1. MgHfAs2 (space group R3m), (11-20) surface, 3.8 Å film: BEEF-vdW (remark: doubtful: it includes the strain energy of another functional's geometry) surface energy 0.71 J/m²
2. AuNbSe$_2$(11$\bar{2}$0) (space group P6$_3$/mmc, hexagonal), t$_{film}$ = 8.5 Å: HSE12s+SOC (remark: doubtful: it includes the strain energy of another functional's geometry) surface energy 0.98 J/m²
3. SrTe (strontium telluride) (space group P6$_3$/mmc, hexagonal), (10$\bar{1}$0) face, t$_{film}$ = 15.9 Å: r²SCAN surface energy 0.50 J/m²
4. LiCaSb (space group Pnma), (001) surface, 4.1 Å film: LDA surface energy 0.79 J/m²
5. orthorhombic magnesium tin nitride(100), t$_{film}$ = 11.8 Å: GGA-PBEsol surface energy 1.68 J/m²
6. Co$_5$IrNi(100) (space group I4mm, tetragonal), t$_{film}$ = 5.1 Å: HSE06 (remark: doubtful: it includes the strain energy of another functional's geometry) surface energy 2.12 J/m²
7. La$_7$Sr(010) (space group Immm, orthorhombic), t$_{film}$ = 11.4 Å: GGA-PBEsol surface energy 0.80 J/m²
8. PbO$_2$ (lead dioxide) (space group Pnma, orthorhombic), (100) face, t$_{film}$ = 4.1 Å: HSEsol+SOC (remark: doubtful: it includes the strain energy of another functional's geometry) surface energy 0.63 J/m²
9. Co$_3$Fe(11$\bar{2}$0) (space group R$\bar{3}$m, rhombohedral), t$_{film}$ = 7.4 Å: HISS (remark: doubtful: it includes the strain energy of another functional's geometry) surface energy 1.94 J/m²
10. As$_2$MgSn$_2$(11$\bar{2}$0) (space group R$\bar{3}$m, rhombohedral), t$_{film}$ = 4.0 Å: rVV10 surface energy 0.57 J/m²
11. HfSi$_2$TaW$_2$(110) (space group Fmm2, orthorhombic), t$_{film}$ = 8.7 Å: HISS (remark: doubtful: it includes the strain energy of another functional's geometry) surface energy 2.62 J/m²
12. TiV$_3$(100) (space group P4/nmm, tetragonal), t$_{film}$ = 6.0 Å: r²SCAN+rVV10 surface energy 2.69 J/m²
13. Co$_2$Si$_3$V(11$\bar{2}$0) (space group R3m, rhombohedral), t$_{film}$ = 7.5 Å: HISS (remark: doubtful: it includes the strain energy of another functional's geometry) surface energy 2.38 J/m²
14. Mg$_5$Zn(110) (space group P4/mmm, tetragonal), t$_{film}$ = 4.5 Å: GGA-PBEsol surface energy 0.79 J/m²
15. MoReS$_2$Te$_2$(110) (space group Imm2, orthorhombic), t$_{film}$ = 5.0 Å: PET-OMat-S (machine-learned potential) surface energy 0.55 J/m²
16. AsGaSZn(11$\bar{2}$0) (space group R3m, rhombohedral), t$_{film}$ = 5.9 Å: r²SCAN+D3(BJ) surface energy 0.79 J/m²
17. CuPtSb(001) (space group Cmce, orthorhombic), t$_{film}$ = 12.9 Å: vdW-DF3-opt2 (remark: doubtful: it includes the strain energy of another functional's geometry) surface energy 1.47 J/m²
18. CsInP$_2$Zn(010) (space group C2/m, monoclinic), t$_{film}$ = 8.3 Å: r²SCAN+D4+SOC (remark: doubtful: it includes the strain energy of another functional's geometry) surface energy 0.56 J/m²
19. Ba$_2$H$_2$Se(10$\bar{1}$1) (space group P$\bar{3}$m1, trigonal), t$_{film}$ = 17.3 Å: TPSS (remark: doubtful: it includes the strain energy of another functional's geometry) surface energy 0.63 J/m²
20. RuSb$_2$Sr(100) (space group P4/nmm, tetragonal), t$_{film}$ = 6.5 Å: PET-OMAD-S (machine-learned potential) surface energy 0.94 J/m²
21. NbW(001) (space group P4/nmm, tetragonal), t$_{film}$ = 6.5 Å: PET-OMAD-S (machine-learned potential) surface energy 2.83 J/m²
22. Pd4Cu5 (space group I4/mmm), (110) surface, 11.3 Å film: SOGGA surface energy 1.94 J/m²
23. Ag$_5$BiPd$_6$(010) (space group Cmmm, orthorhombic), t$_{film}$ = 12.5 Å: r²SCAN surface energy 1.27 J/m²
24. fcc gold(10$\bar{1}$0), t$_{film}$ = 11.1 Å: r²SCAN surface energy 0.98 J/m²; vs measured: Au (Fm-3m): mean surface energy = 1.35 J/m² (solid-vapor interface)
25. RhRu$_5$(001) (space group C2/m, monoclinic), t$_{film}$ = 8.5 Å: HSE06 (remark: doubtful: it includes the strain energy of another functional's geometry) surface energy 2.62 J/m²
26. Ba2MgP2 (space group Cmc21), (100) surface, 6.6 Å film: PET-OMat-S (machine-learned potential) surface energy 0.75 J/m²
27. Mn$_3$Ni$_5$Pt$_2$(110) (space group Pmmm, orthorhombic), t$_{film}$ = 6.3 Å: HSE06 (remark: doubtful: it includes the strain energy of another functional's geometry) surface energy 1.57 J/m²
28. Ba$_2$Cu$_2$O$_3$(100) (space group C2/m, monoclinic), t$_{film}$ = 19.4 Å: r²SCAN+D4 surface energy 0.62 J/m²
29. Ca$_3$Sr$_4$(110) (space group I4/mmm, tetragonal), t$_{film}$ = 9.7 Å: r²SCAN+SOC (remark: doubtful: it includes the strain energy of another functional's geometry) surface energy 0.42 J/m²
30. AuCu$_5$(10$\bar{1}$0) (space group P$\bar{6}$2m, hexagonal), t$_{film}$ = 7.8 Å: HSE06 (remark: doubtful: it includes the strain energy of another functional's geometry) surface energy 1.40 J/m²
31. CuSr(11$\bar{2}$0) (space group R$\bar{3}$m, rhombohedral), t$_{film}$ = 8.5 Å: GGA-PBEsol surface energy 0.69 J/m²
32. As$_2$In$_3$Sb(010) (space group Cmc2$_1$, orthorhombic), t$_{film}$ = 11.4 Å: GGA-PBEsol surface energy 0.45 J/m²